At the PBEsol on HSE06 geometries level, a complex of indium at the gallium position and a gallium vacancy in β-gallium oxide in C2/m, monoclinic (charge -2, spin 1/2, on the Ga site with 4 O at a mean 1.84 Å and the Ga site with 6 O at a mean 2.00 Å, about Cs symmetry, nucleus: Ga with 6 O at 1.91 to 2.11 Å, 1.97 Å from the atom with the most spin, mean of 2 alike) (remark: the isotropic part lacks core polarization) shows a ⁶⁹Ga isotropic hyperfine coupling of -91.6 MHz and a b(⁶⁹Ga) (axial hf term, A∥ = a + 2b) of -0.32 MHz. According to DD-PBE0 on HSE06 geometries, P on N's site next to interstitial N in wurtzite GaN in P63mc (charge 0, spin 1/2, about Cs symmetry, nucleus: Ga with 4 N at 1.93 to 1.96 Å, 5.07 Å from the atom with the most spin, mean of 2 alike) (remark: the isotropic part lacks core polarization) has a ⁶⁹Ga isotropic hyperfine coupling of 24.9 MHz and a b(⁶⁹Ga) (axial hf term, A∥ = a + 2b) of 1.97 MHz. At the DD-PBE0 on HSE06 geometries level, a complex of silicon at the arsenic position and an arsenic vacancy in ZB gallium arsenide (charge -1, spin 1/2, about C1 symmetry, nucleus: Ga with 3 As at 2.51 to 2.65 Å and 1 Ga at 2.90 Å, 3.57 Å from the atom with the most spin) (remark: this charge is never the stable one; the isotropic part lacks core polarization) shows a ⁶⁹Ga isotropic hyperfine coupling of 242 MHz and a b(⁶⁹Ga) (axial hf term, A∥ = a + 2b) of 7.41 MHz.